DFT results

1. Hf3NiC (space group Cmcm, #63), (011) slab, no spin: r2SCAN meta-GGA work function 3.9 eV
2. Hf5Ge3 (space group P6_3/mcm, #193), (10-10) slab: r2SCAN meta-GGA work function 4.4 eV
3. UNiAs2 (space group P4/nmm, #129), (101) slab: r2SCAN meta-GGA work function 4.5 eV
4. LuFe4Ge2 (space group Pnnm), (130) surface: r2SCAN meta-GGA work function 4.2 eV
5. OsSi2 (space group Cmce, #64), (110) slab: r2SCAN meta-GGA work function 4.9 eV
6. Fe8Co2Ga (space group C2/m, #12), (50-1) slab: r2SCAN meta-GGA work function 3.9 eV
7. Li2Cu3 (space group P-1), (100) surface: r2SCAN meta-GGA work function 3.1 eV
8. Mn4FeCo3 (space group Immm, #71), (015) slab: r2SCAN meta-GGA work function 3.8 eV